Computed values

RbAg2NbCl8 in P-1 was studied in r2SCAN+rVV10, where its band center ε_3p − E_VBM of occupied Cl states equals -3.37 eV.
When W3Si (Pm-3n) is measured, the band gap is 0 eV (A15, a metal, no gap). Within r2SCAN meta-GGA, A15 W3Si in Pm-3n is found to have a computed energy band gap of 0.00 eV.